Q: What does r²SCAN give for orthorhombic ordered ZnS0.75Se0.25 (Amm2)?
A: The formation enthalpy is -1.0 eV per atom.

Task: estimate the GGA-PBEsol result for a (010) slab of orthorhombic Al2In2Ba (Imm2) (4.7 Å thick film).
Answer: mean nearest-neighbor separation 2.897 Å, film thickness (nucleus to nucleus) 2.813 Å and shortest interatomic contact 2.624 Å